GaZrSc2N in P4/mmm, neutral Sc interstitial, 40-atom cell / r2SCAN / largest displacement magnitude among host-lattice atoms 1.084 Å
Zn5Au7La in C2, neutral O at an interstitial site, 26-atom cell / r2SCAN / largest displacement magnitude among host-lattice atoms 0.791 Å
Cd6S5Se in Cm, neutral S interstitial, 24-atom cell / r2SCAN / largest displacement magnitude among host-lattice atoms 1.206 Å
Pd4Sc5Ge6 in C2/m, neutral Ne at an interstitial site, 30-atom cell / r2SCAN / largest displacement magnitude among host-lattice atoms 0.466 Å
K2HN3C3O3 in Cmcm, neutral H interstitial, 24-atom cell / HSE06 / largest displacement magnitude among host-lattice atoms 0.352 Å
SnZrS2Se2 in Cm, neutral S interstitial, 24-atom cell / r2SCAN / largest displacement magnitude among host-lattice atoms 1.696 Å
Zn2CdMg3O6 in C222, neutral F at an interstitial site, 24-atom cell / r2SCAN / largest displacement magnitude among host-lattice atoms 0.189 Å
Nb4NiInC2 in P-6m2, neutral O interstitial, 32-atom cell / r2SCAN / largest displacement magnitude among host-lattice atoms 0.175 Å